A vacancy of O next to a vacancy of O in HfSiO4 in I41/amd (charge -3, spin 1/2, about C1 symmetry, nucleus: Hf with 6 O at 2.11 to 2.68 Å and 1 Hf at 3.06 Å, 3.06 Å from the atom with the most spin) was studied in HSE06, where its local spin population from Voronoi analysis equals 0.207 electrons, its Ns↑ − Ns↓ in the atom's PAW sphere equals 0.004 electrons, its p contribution to the site's PAW-sphere spin magnetisation equals 0.005 electrons and its d-projected spin magnetization within the atom's PAW sphere equals 0.143 electrons.
Within HSE06, a C_i center in zinc-blende GeSi (an ordered alloy, charge -1, spin 1/2, about Cs symmetry, nucleus: Si with 1 C at 1.78 Å and 3 Ge at 2.37 to 2.49 Å, 3.07 Å from the atom with the most spin) is found to have a local spin population from Voronoi analysis of 0.016 electrons, a Ns↑ − Ns↓ in the atom's PAW sphere of 0.008 electrons, a p contribution to the site's PAW-sphere spin magnetisation of 0.003 electrons and a d-projected spin magnetization within the atom's PAW sphere of 0.002 electrons.
Within PBEsol on HSE06 geometries, P on Ga's site in zinc-blende GaAs in F-43m (charge +1, spin 1/2, about C3v symmetry, nucleus: Ga with 4 As at 2.44 to 2.49 Å, 2.49 Å from the atom with the most spin, mean of 3 alike) is found to have a local spin population from Voronoi analysis of 0.005 electrons.
A vacancy of Ge next to interstitial O in diamond-cubic Ge in Fd-3m (at the measured lattice, charge -1, spin 1/2, about Cs symmetry, nucleus: Ge with 4 Ge at 2.45 to 2.49 Å, 4.3 Å from the atom with the most spin) was studied in DD-PBE0 on HSE06 geometries (remark: probably depends on the cell's size; sensitive to the k-mesh), where its local spin population from Voronoi analysis equals 0.033 electrons.
Within PBEsol on HSE06 geometries, the Ge_Si–C_i pair in Si (charge +1, spin 1/2, about Cs symmetry, nucleus: Si with 1 C at 1.77 Å and 2 Si at 2.29 Å, 1.77 Å from the atom with the most spin) (remark: sensitive to the k-mesh) is found to have a local spin population from Voronoi analysis of 0.007 electrons.
The C_O–V_O pair in HfO4Zr in Pc (polar orthorhombic phase, Hf and Zr in alternate (001) planes, charge +3, spin 1/2, on the O site with 1 Hf and 2 Zr at a mean 2.11 Å and the O site with 2 Hf and 1 Zr at a mean 2.11 Å, about C1 symmetry, nucleus: C with 1 O at 1.40 Å, 2 Hf at 2.19 to 2.42 Å and 1 Zr at 2.27 Å, part of the defect and with the most spin) was studied in r2SCAN on HSE06 geometries, where its local spin population from Voronoi analysis equals 0.653 electrons.
The N_O–N_O pair in α-quartz O2Si in P3221 (charge -1, spin 1/2, about C1 symmetry, nucleus: Si with 1 N at 1.63 Å and 3 O at 1.64 to 1.65 Å, 3.56 Å from the atom with the most spin) was studied in r2SCAN on HSE06 geometries (remark: HSE06, which gave the structure, may spread the hole too far), where its local spin population from Voronoi analysis equals 0.008 electrons.
Within r2SCAN on HSE06 geometries, the N_C–P_C pair in 4H-CSi in P63mc (4H polytype, charge +1, spin 1/2, on the hexagonal site of C and the hexagonal site of C, about C1 symmetry, nucleus: C with 4 Si at 1.87 to 1.89 Å, 3.26 Å from the atom with the most spin) (remark: sensitive to the k-mesh) is found to have a local spin population from Voronoi analysis of 0.029 electrons.
Within PBEsol on HSE06 geometries, a C_i center in baddeleyite-type HfO2 (charge +1, spin 1/2, about C1 symmetry, nucleus: Hf with 7 O at 2.03 to 2.22 Å, 3.0 Å from the atom with the most spin) is found to have a local spin population from Voronoi analysis of 0.017 electrons.
Within PBEsol on HSE06 geometries, a V_Si center in beta-N4Si3 (charge -1, spin 1/2, about C1 symmetry, nucleus: Si with 4 N at 1.73 to 1.74 Å, 3.92 Å from the atom with the most spin) is found to have a local spin population from Voronoi analysis of 0.004 electrons.
F on O's site next to a vacancy of Si in Si2N2O in Cmc21 (charge -1, spin 1, about C1 symmetry, nucleus: Si with 1 O at 1.63 Å and 3 N at 1.69 to 1.74 Å, 1.69 Å from the atom with the most spin) was studied in PBEsol on HSE06 geometries, where its local spin population from Voronoi analysis equals 0.010 electrons.
Within DD-PBE0 on HSE06 geometries, a Cu_C center in diamond (C) (charge -2, spin 1/2, about Cs symmetry, nucleus: Cu with 6 C at 1.78 to 2.49 Å, part of the defect and with the most spin) is found to have a local spin population from Voronoi analysis of 0.377 electrons.
Within HSE06, a Cu_Ti center in antiferrodistortive O3SrTi (charge -1, spin 1, about C1 symmetry, nucleus: Cu with 6 O at 1.97 to 2.00 Å, part of the defect and with the most spin) (remark: some of the distortion may be the host's own) is found to have a local spin population from Voronoi analysis of 1.099 electrons, a Ns↑ − Ns↓ in the atom's PAW sphere of -0.007 electrons, a p contribution to the site's PAW-sphere spin magnetisation of -0.011 electrons and a d-projected spin magnetization within the atom's PAW sphere of 1.123 electrons.
An O_i center in hexagonal La2O3 (charge +1, spin 1/2, about Ci symmetry, nucleus: La with 7 O at 2.36 to 2.73 Å, 4.73 Å from the atom with the most spin, mean of 2 alike) was studied in r2SCAN on HSE06 geometries (remark: this charge is never the stable one), where its local spin population from Voronoi analysis equals 0.000 electrons.
Within PBEsol on HSE06 geometries, S on O's site in InGaZnO4 in P2/m (Ga and Zn ordered in rows, charge +3, spin 1/2, on the O site with 3 In and 1 Zn at a mean 2.12 Å, about C1 symmetry, nucleus: Zn with 3 O at 1.85 to 1.99 Å and 1 S at 2.37 Å, 2.37 Å from the atom with the most spin) (remark: this charge is never the stable one) is found to have a local spin population from Voronoi analysis of 0.042 electrons.
A Sn_Ti center in anatase O2Ti (charge +1, spin 1/2, about C2v symmetry, nucleus: Sn with 6 O at 2.00 to 2.19 Å, part of the defect, 2.19 Å from the atom with the most spin) was studied in PBEsol on HSE06 geometries, where its local spin population from Voronoi analysis equals -0.004 electrons.